Relaxed structures from a DFT study of the etch step *Ni + *F → NiF(g) (the Ni is an adatom, and takes F from the terrace) on Ni(111) with 1.2 F per nm² on its terrace

They can include metastable forms and reference structures, such as a clean host or a free molecule. Learned potentials proposed many of the starting structures, and made any amorphous part.

A slab (FNi65, net moment 51.3 μB), relaxed in r2SCAN+rVV10 with the first 32 atoms held:
66
Lattice="9.8011 0 0 -4.9006 8.488 0 0 0 20" pbc="T T F"
Ni 0 1.415 6
Ni 2.45 1.415 6
Ni 4.901 1.415 6
Ni 7.351 1.415 6
Ni -1.225 3.537 6
Ni 1.225 3.537 6
Ni 3.675 3.537 6
Ni 6.126 3.537 6
Ni -2.45 5.659 6
Ni 0 5.659 6
Ni 2.45 5.659 6
Ni 4.901 5.659 6
Ni -3.675 7.781 6
Ni -1.225 7.781 6
Ni 1.225 7.781 6
Ni 3.675 7.781 6
Ni 1.225 0.707 8.001
Ni 3.675 0.707 8.001
Ni 6.126 0.707 8.001
Ni 8.576 0.707 8.001
Ni 0 2.829 8.001
Ni 2.45 2.829 8.001
Ni 4.901 2.829 8.001
Ni 7.351 2.829 8.001
Ni -1.225 4.951 8.001
Ni 1.225 4.951 8.001
Ni 3.675 4.951 8.001
Ni 6.126 4.951 8.001
Ni -2.45 7.073 8.001
Ni 0 7.073 8.001
Ni 2.45 7.073 8.001
Ni 4.901 7.073 8.001
Ni 2.466 0.013 10.037
Ni -1.217 2.121 9.993
Ni 1.239 2.13 10.01
Ni 3.672 2.122 10.004
Ni 6.126 2.119 9.991
Ni -2.444 4.244 9.985
Ni 0.029 4.233 10.022
Ni 2.451 4.238 10.006
Ni 4.882 4.232 10.027
Ni -3.669 6.362 9.988
Ni -1.217 6.361 9.982
Ni 1.228 6.36 9.971
Ni 3.677 6.362 9.985
Ni 0.004 8.482 9.986
Ni 2.453 8.482 9.993
Ni 4.901 8.481 9.999
Ni -0.036 1.389 11.968
Ni 2.455 1.364 12.029
Ni 4.946 1.396 11.967
Ni 7.357 1.419 11.981
Ni -1.238 3.531 11.973
Ni 6.142 3.535 11.977
Ni 3.718 3.555 12.032
Ni -2.452 5.654 11.969
Ni -0.02 5.657 11.974
Ni 2.466 5.692 11.964
Ni 4.915 5.667 11.977
Ni -3.68 7.764 11.983
Ni -1.214 7.767 11.988
Ni 1.231 7.8 11.974
Ni 3.679 7.779 11.991
Ni 1.19 3.564 12.065
F 2.464 2.805 13.439
Ni 1.22 6.386 13.764

A slab (FNi65, net moment 51.4 μB), relaxed in r2SCAN+rVV10 with the first 32 atoms held:
66
Lattice="9.8011 0 0 -4.9006 8.488 0 0 0 20" pbc="T T F"
Ni 0 1.415 6
Ni 2.45 1.415 6
Ni 4.901 1.415 6
Ni 7.351 1.415 6
Ni -1.225 3.537 6
Ni 1.225 3.537 6
Ni 3.675 3.537 6
Ni 6.126 3.537 6
Ni -2.45 5.659 6
Ni 0 5.659 6
Ni 2.45 5.659 6
Ni 4.901 5.659 6
Ni -3.675 7.781 6
Ni -1.225 7.781 6
Ni 1.225 7.781 6
Ni 3.675 7.781 6
Ni 1.225 0.707 8.001
Ni 3.675 0.707 8.001
Ni 6.126 0.707 8.001
Ni 8.576 0.707 8.001
Ni 0 2.829 8.001
Ni 2.45 2.829 8.001
Ni 4.901 2.829 8.001
Ni 7.351 2.829 8.001
Ni -1.225 4.951 8.001
Ni 1.225 4.951 8.001
Ni 3.675 4.951 8.001
Ni 6.126 4.951 8.001
Ni -2.45 7.073 8.001
Ni 0 7.073 8.001
Ni 2.45 7.073 8.001
Ni 4.901 7.073 8.001
Ni 2.458 0 9.996
Ni 7.351 0 9.993
Ni -1.215 2.135 10.013
Ni 1.231 2.124 9.988
Ni 3.677 2.125 10.002
Ni 6.126 2.131 10.009
Ni -2.439 4.24 9.996
Ni -0.003 4.237 10.003
Ni 2.45 4.243 9.978
Ni 4.907 4.233 10.016
Ni -3.659 6.359 10.009
Ni -1.228 6.357 10.006
Ni 1.227 6.358 9.972
Ni 3.683 6.359 9.978
Ni -4.897 8.487 9.989
Ni 0.008 8.48 9.995
Ni 0.013 1.399 11.976
Ni 2.455 1.408 11.978
Ni 4.898 1.401 11.985
Ni 7.356 1.38 11.962
Ni 1.237 3.515 11.983
Ni 3.667 3.533 12.002
Ni 6.116 3.526 12.029
Ni -2.448 5.67 12.03
Ni 0.025 5.68 11.963
Ni 2.473 5.669 11.968
Ni 4.879 5.675 11.956
Ni -3.675 7.79 11.978
Ni -1.218 7.788 11.979
Ni 1.233 7.778 11.995
Ni 3.683 7.78 11.973
Ni -1.206 3.527 12.065
F 7.338 4.239 13.503
Ni 1.256 4.959 13.757

A slab (FNi65, net moment 51.2 μB), relaxed in r2SCAN+rVV10 with the first 32 atoms held:
66
Lattice="9.8011 0 0 -4.9006 8.488 0 0 0 20" pbc="T T F"
Ni 0 1.415 6
Ni 2.45 1.415 6
Ni 4.901 1.415 6
Ni 7.351 1.415 6
Ni -1.225 3.537 6
Ni 1.225 3.537 6
Ni 3.675 3.537 6
Ni 6.126 3.537 6
Ni -2.45 5.659 6
Ni 0 5.659 6
Ni 2.45 5.659 6
Ni 4.901 5.659 6
Ni -3.675 7.781 6
Ni -1.225 7.781 6
Ni 1.225 7.781 6
Ni 3.675 7.781 6
Ni 1.225 0.707 8.001
Ni 3.675 0.707 8.001
Ni 6.126 0.707 8.001
Ni 8.576 0.707 8.001
Ni 0 2.829 8.001
Ni 2.45 2.829 8.001
Ni 4.901 2.829 8.001
Ni 7.351 2.829 8.001
Ni -1.225 4.951 8.001
Ni 1.225 4.951 8.001
Ni 3.675 4.951 8.001
Ni 6.126 4.951 8.001
Ni -2.45 7.073 8.001
Ni 0 7.073 8.001
Ni 2.45 7.073 8.001
Ni 4.901 7.073 8.001
Ni 0 0 9.992
Ni 7.352 0.016 10.034
Ni -1.227 2.133 10.014
Ni 1.227 2.125 9.983
Ni 3.681 2.127 9.997
Ni 6.137 2.123 10.003
Ni -2.436 4.23 10.013
Ni -0.015 4.23 10.012
Ni 2.452 4.246 9.974
Ni 4.92 4.229 10.034
Ni -3.671 6.357 9.993
Ni -1.218 6.359 9.983
Ni 1.232 6.36 9.975
Ni 3.674 6.36 9.978
Ni -2.443 8.487 9.999
Ni 0.012 8.482 9.997
Ni 0.046 1.383 11.961
Ni 2.455 1.408 11.979
Ni 4.865 1.388 11.97
Ni 7.356 1.366 12.031
Ni 1.245 3.515 11.969
Ni 3.67 3.535 11.997
Ni 6.092 3.555 12.03
Ni -2.449 5.706 11.962
Ni -0.003 5.678 11.969
Ni 2.468 5.663 11.976
Ni 4.901 5.67 11.973
Ni -3.671 7.777 11.98
Ni -1.224 7.78 11.979
Ni 1.225 7.768 12
Ni 3.691 7.766 11.973
Ni -1.166 3.564 12.093
F 7.346 2.818 13.439
Ni 1.216 4.94 13.753

A slab (FNi65, net moment 51.7 μB), relaxed in r2SCAN+rVV10 with the first 32 atoms held:
66
Lattice="9.8011 0 0 -4.9006 8.488 0 0 0 20" pbc="T T F"
Ni 0 1.415 6
Ni 2.45 1.415 6
Ni 4.901 1.415 6
Ni 7.351 1.415 6
Ni -1.225 3.537 6
Ni 1.225 3.537 6
Ni 3.675 3.537 6
Ni 6.126 3.537 6
Ni -2.45 5.659 6
Ni 0 5.659 6
Ni 2.45 5.659 6
Ni 4.901 5.659 6
Ni -3.675 7.781 6
Ni -1.225 7.781 6
Ni 1.225 7.781 6
Ni 3.675 7.781 6
Ni 1.225 0.707 8.001
Ni 3.675 0.707 8.001
Ni 6.126 0.707 8.001
Ni 8.576 0.707 8.001
Ni 0 2.829 8.001
Ni 2.45 2.829 8.001
Ni 4.901 2.829 8.001
Ni 7.351 2.829 8.001
Ni -1.225 4.951 8.001
Ni 1.225 4.951 8.001
Ni 3.675 4.951 8.001
Ni 6.126 4.951 8.001
Ni -2.45 7.073 8.001
Ni 0 7.073 8.001
Ni 2.45 7.073 8.001
Ni 4.901 7.073 8.001
Ni -1.218 2.124 10
Ni 1.231 2.122 9.989
Ni 3.681 2.124 10.001
Ni 6.132 2.119 9.996
Ni -2.44 4.238 10
Ni 0.008 4.242 9.985
Ni 2.454 4.242 9.985
Ni 4.902 4.239 10.001
Ni -3.67 6.36 9.996
Ni -1.216 6.361 9.99
Ni 1.231 6.36 9.986
Ni 3.678 6.361 9.99
Ni -4.897 8.486 9.995
Ni -2.442 8.486 9.996
Ni 0.01 8.482 10
Ni 2.452 8.482 10
Ni 0.008 1.407 11.978
Ni 2.456 1.407 11.978
Ni 4.907 1.41 11.984
Ni 7.358 1.411 11.984
Ni -1.218 3.533 11.997
Ni 1.232 3.514 11.978
Ni 3.682 3.533 11.997
Ni 6.133 3.533 11.984
Ni -2.445 5.657 11.978
Ni -0.006 5.662 11.979
Ni 2.473 5.664 11.979
Ni 4.91 5.657 11.978
Ni -3.668 7.777 11.98
Ni -1.221 7.777 11.978
Ni 1.232 7.777 11.997
Ni 3.686 7.778 11.978
Ni 1.235 4.943 13.774
F 1.254 4.931 15.495

A slab (FNi65, net moment 51.6 μB), relaxed in r2SCAN+rVV10 with the first 32 atoms held:
66
Lattice="9.8011 0 0 -4.9006 8.488 0 0 0 20" pbc="T T F"
Ni 0 1.415 6
Ni 2.45 1.415 6
Ni 4.901 1.415 6
Ni 7.351 1.415 6
Ni -1.225 3.537 6
Ni 1.225 3.537 6
Ni 3.675 3.537 6
Ni 6.126 3.537 6
Ni -2.45 5.659 6
Ni 0 5.659 6
Ni 2.45 5.659 6
Ni 4.901 5.659 6
Ni -3.675 7.781 6
Ni -1.225 7.781 6
Ni 1.225 7.781 6
Ni 3.675 7.781 6
Ni 1.225 0.707 8.001
Ni 3.675 0.707 8.001
Ni 6.126 0.707 8.001
Ni 8.576 0.707 8.001
Ni 0 2.829 8.001
Ni 2.45 2.829 8.001
Ni 4.901 2.829 8.001
Ni 7.351 2.829 8.001
Ni -1.225 4.951 8.001
Ni 1.225 4.951 8.001
Ni 3.675 4.951 8.001
Ni 6.126 4.951 8.001
Ni -2.45 7.073 8.001
Ni 0 7.073 8.001
Ni 2.45 7.073 8.001
Ni 4.901 7.073 8.001
Ni 0.001 0 9.998
Ni 2.461 -0.001 9.997
Ni -1.219 2.117 9.997
Ni 1.231 2.131 9.998
Ni 3.682 2.115 9.996
Ni 6.132 2.115 9.995
Ni -2.44 4.239 9.996
Ni 0.011 4.234 9.983
Ni 2.451 4.234 9.982
Ni 4.902 4.239 9.996
Ni -3.67 6.363 9.992
Ni -1.219 6.364 9.977
Ni 1.231 6.369 9.995
Ni 3.681 6.365 9.977
Ni 0.021 8.473 10.026
Ni 2.443 8.475 10.024
Ni -0.04 5.63 11.925
Ni 2.504 5.627 11.922
Ni 0.012 1.417 11.981
Ni 2.455 1.416 11.98
Ni 4.904 1.417 11.982
Ni 7.364 1.42 11.982
Ni -1.22 3.524 11.991
Ni 3.687 3.523 11.988
Ni 6.133 3.531 11.979
Ni 1.233 3.555 12.024
Ni -2.453 5.653 11.973
Ni 4.918 5.652 11.973
Ni -3.666 7.779 11.981
Ni -1.239 7.776 11.97
Ni 3.707 7.776 11.97
Ni 1.237 7.776 12.147
Ni 1.234 5.654 13.795
F 1.252 7.48 14.148
